First-principles data

antimony trisulfide (Sb$_{2}$S$_{3}$) in P2$_{1}$/m by DD-r²SCANH → calculated direct band gap 1.660 eV; vs experiment: Sb2S3 (Pnma): smallest direct gap 1.72 eV (single crystal, direct, optical absorption)
Mn2Fe5Al in I4/mmm by PBEsol (remark: doubtful) → magnetization M 1.20 μB/atom
Ti$_{2}$PtSe$_{6}$ in C2/m by HISS (remark: doubtful) → calculated band gap E$_{g}$ 0.50 eV
Na5NpO6 in C2/m, +2.25% biaxial strain in the (100) plane by HSE06 → calculated direct band gap 3.286 eV
Co$_{3}$Pt in I4/mmm, ε = -4.5% along [001], all other strain components zero by PBEsol+DMFT → largest long-lived d-shell local moment in the paramagnetic state 0.755 μB, largest unscreened (instantaneous) d-shell local moment 1.616 μB, quasiparticle mass enhancement 2.082
Sn$_{2}$SiSSe$_{5}$ in P3m1, fixed Sn$_{2}$GeSSe$_{5}$ cell by CAM-B3LYP → calculated direct band gap 3.814 eV
InGaB2N4 in P3m1 by r²SCAN (remark: without LO-TO splitting) → highest phonon wavenumber at q = 0 (without LO–TO splitting) 1164 cm⁻¹
carbon diselenide (CSe$_{2}$) in R$\bar{3}$m by LDA → c$_{44}$ 1.94 GPa
C$_{4}$H$_{7}$BrINTe$_{2}$ in Cc, under 9 GPa by r²SCAN+D4 → mean atomic volume 11.9 Å^3/atom
monoclinic benzene (C6H6) in P21/c, at 3 GPa by non-SCC DFTB+LJ (tight binding) (remark: doubtful) → electron effective mass m* 8.95 m₀
ZrVS$_{3}$Se in Pm by MS-B86bl → magnetization M 0.17 μB/atom
Ag$_{2}$InBi$_{3}$ in Amm2 by r²SCAN → D(E) averaged from about 0.2 eV below to about 0.2 eV above E$_{F}$ 0.393 states/eV per atom
cesium potassium yttrium bromide (Cs₂KYBr₆) in #225, +1.2% biaxial strain in the (001) plane by PBEsol → mean atomic volume 40.2 Å^3/atom
SrBF$_{5}$ in Pmn2$_{1}$ by r²SCAN → electron effective mass m* 0.62 m₀
Li2O in Pnma, +1.5% uniaxial strain along [001] by r²SCAN-L (remark: doubtful: the differences between the cells may be largely numerical noise or rounding) → electron effective mass m* 0.81 m₀
TaCuSi in P63/mmc by HSE06 → c$_{33}$ 255.4 GPa, c$_{44}$ 132.1 GPa, Poisson's ratio ν$_{H}$ in the Hill approximation 0.283, polycrystalline longitudinal sound velocity 5.619 km/s, polycrystalline transverse sound velocity 3.092 km/s, Θ$_{D}$ (elastic) 424.5 K
TlLiHgTe$_{2}$ in I$\bar{4}$m2 by r²SCAN → c$_{44}$ -0.36 GPa
hexagonal nickel nitride by PBEsol → mean atomic volume 9.5 Å^3/atom
Pd3Co in P63/mmc, +1.5% biaxial strain in the (0001) plane by PBEsol → mean atomic volume 14.0 Å^3/atom
Ca$_{2}$Ti$_{2}$As$_{2}$OCl$_{2}$ in I4/mmm by HSEsol → magnetization M 0.21 μB/atom
SiCl$_{3}$ in R$\bar{3}$ by rev-vdW-DF2 (remark: doubtful: two programs disagree under rev-vdW-DF2) → electron effective mass m* 1.48 m₀
LiOsP$_{2}$O$_{6}$ in R3m by PBEsol → calculated band gap E$_{g}$ 0.17 eV
Hg4Zn3Se2Te5 in R3m by SOGGA → calculated band gap E$_{g}$ 0.00 eV
BaCdTiSe$_{4}$ in P2$_{1}$/m, -1% isotropic strain within the (100) plane by r²SCAN → orientationally averaged effective hole mass (harmonic average) 1.109 m₀, strain energy E$_{s}$ 0.780 meV/atom, average in-plane stress (tensile positive) -0.389 GPa